Task: estimate the ωB97M-V//r2SCAN+rVV10 result for SiMe2(NMe2)2 adsorbed on α-cristobalite SiO2(101) with 4.9 single silanols per nm² (coverage 0.61 per nm², intact) (remark: the same calculation in r2SCAN+rVV10 missed its lab check).
Answer: E_ad (negative values indicate attraction to the surface) -0.97 eV